When the (001) tetragonal AgCuHgI4 surface [I-4] is calculated with learned potential, on a structure that it relaxed and DFT didn't, the CO adsorption energy E_ads by machine-learned force field (MLFF-optimised geometry, not re-optimised with DFT) is -0.48 eV.